Q: What does r²SCAN, under hydrostatic pressure give for Fe3 Zr1 [P6₃/mmc]?
A: The bulk modulus K under hydrostatic loading is 147.8 GPa.